DFT results

## terbium chromium silicide (TbCr2Si2) in I4/mmm
PBE results
formation enthalpy: -0.48 eV/atom

## lutetium bismuth fluoride (LuBiF6) in P21/m
r²SCAN results
formation enthalpy: -3.50 eV/atom

## chromium tantalum oxide (CrTaO4) in P21/c
r2SCAN+U results
formation enthalpy: -2.86 eV/atom

## ordered CrW0.5Mo0.5O4 in C2
r²SCAN results
formation enthalpy: -2.11 eV/atom

## rubidium gallium telluride (RbGaTe2) in C2/c
r2SCAN+rVV10 results
formation enthalpy: -0.81 eV/atom

## SnSiO4 in I41/amd, no spin
r²SCAN results
formation enthalpy: -2.30 eV/atom

## Si3(NH3)H3NBr6 in Cm
r2SCAN+D4 results
formation enthalpy: -0.61 eV/atom

## rubidium lithium iron oxide (Rb10Li4Fe5O20) in Cmc21
r2SCAN+U results
formation enthalpy: -1.55 eV/atom

## TbAuSn in P63mc
r²SCAN results
formation enthalpy: -0.93 eV/atom

## Re4Os3B3 in P63mc
r²SCAN results
formation enthalpy: -0.09 eV/atom

## BaAs3 in C2/m
r²SCAN results
formation enthalpy: -0.78 eV/atom

## lead oxide (Pb2O3) in P21/c
r2SCAN+rVV10 results
formation enthalpy: -1.15 eV/atom
experimental value: formation enthalpy = -491.7 kJ/mol, or -1.019 eV/atom (298 K)